Computed values

Formula  Symmetry  System  Theory  Remark  Result  lab value
CoGeNa₂O₄  Pmn2₁, no. 31  -  r²SCAN+U  -  maximum local moment m_max 2.49 Bohr magnetons; μ0M 0.00 T; FM stabilisation energy against the most favourable competing order -1 meV per magnetic atom  CoGeNa2O4 (phase not stated): ordered moment 3 μB (for Co, 1.2 K)
BiOS  I4/mmm, no. 139  -  r2SCAN  -  V/N 18.9 Å3/atom  -
CuGaMg₂S₄  I-42m, no. 121  -  r²SCAN+rVV10  -  V/N 20.4 Å3/atom  -
Mn₃Pt₁₂Ta  P4/mmm, no. 123  (114) surface plane  r2SCAN  -  CO adsorption energy (r2SCAN) -2.00 eV; energy of carbon adsorption with the regularized-restored SCAN (r²SCAN) functional 1.68 eV; r2SCAN adsorption energy of C relative to that of CO 3.68 eV  -
O₄₈Ru₁₁Tc  P1, no. 1  -  r²SCAN+rVV10  the magnetic order is undecided  net magnetic moment μ 0.02 μB per atom  -
Cu₂HfSe₃  Cc, no. 9  -  r2SCAN  -  heat of formation -0.71 eV/atom  -
ordered Mg₀.₆Hg₀.₄Te  I-4m2, no. 119  -  r²SCAN+rVV10  -  heat of formation -0.68 eV/atom  -
Cu₂MgO₂S₂Sr₂  I4/mmm, no. 139  -  HSE06  -  computed energy band gap 2.79 eV  -
mercury gallium telluride  I-42m, no. 121  -  r²SCAN+rVV10  -  computed direct gap Eg^dir 0.72 eV  -
BaCuDyTe₃  Cmcm, no. 63  -  r²SCAN+rVV10  -  elongation of the crystal's equilibrium form 1.007; particle flatness (Wulff model) 1.1; area fraction of the dominant facet family in the Wulff shape 45 %; Wulff-averaged surface energy 0.52 J/m2; ΔEf (5 nm particle) -1.342 eV/atom; ECS sphericity 0.90  -
Hf2PdSb3  P-4m2  -  PBEsol  -  G-modulus 39 GPa; E 106 GPa  -
RhSbTe  P213  -  DD-RSH-CAM with spin-orbit coupling  -  computed energy band gap 0.53 eV  -
As₂HgSn  I-42d, no. 122  (100) surface plane  RPBE  -  γ_surf 0.22 J/m2  -
tetragonal Na₂S₄SnZn  -  -  r2SCAN  -  computed direct gap Eg^dir 2.54 eV  band gap 3.1 eV (tetragonal)
HgO₇S₂  P-1, no. 2  -  r2SCAN  -  V/N 15.2 Å3/atom  -
Al₁₂Na  I4/mmm, no. 139  (321) surface plane  r2SCAN  -  γ_surf 0.86 J/m2  -